Computed values

unsupported 8-cation-layer HfO₂ (112) slab cleaved from the tetragonal P42/nmc phase, indexed in a 3.6 × 3.6 × 5.2 Å basis, double-sided H₂O adsorption, 2 per side per 36 Å² cell by one-shot HSE06 on r2SCAN+rVV10 orbitals and geometries (remark: the same calculation in r2SCAN+rVV10 missed its lab check; it may have no barrier to the lower form; only metastable) → γ_surf (mean of both faces, relative to the crystal and free H2O at 0 K) 0.2 J/m², energy of adsorption on the initially bare film, per H₂O (negative when energetically favoured) -1.649 eV